{"formula": "Nb₃Co₄B₇", "sg": "Cmcm", "xc": "r2SCAN meta-GGA", "formation energy from the elements [eV atom⁻¹]": -0.57}
{"formula": "Hf₃C₂Sb", "sg": "P6₃/mmc", "xc": "r2SCAN meta-GGA", "mass density [g cm⁻³]": 12.05, "ΔE vs. competing phases [meV per atom]": 3, "cohesive energy [eV atom⁻¹]": 7.11, "Fermi-level density of states [per eV per atom]": 0.32}